DFT results

| formula | space group | case | theory | result |
|---|---|---|---|---|
| BiInS2 | P2_1/m, No. 11 | - | r2SCAN | modulus of rigidity 15 GPa; Young's modulus 41 GPa |
| CuHg2InS4 | Pmn2_1, No. 31 | neutral vacant Cu site (Va_Cu) | r2SCAN | change in total cell magnetization due to one vacancy 0.00 μB |